[PBEsol+D3] Al4GaP5 in I-4, on the lattice of Al4GaAs5: orientationally averaged effective hole mass (harmonic average) = 0.276 m_e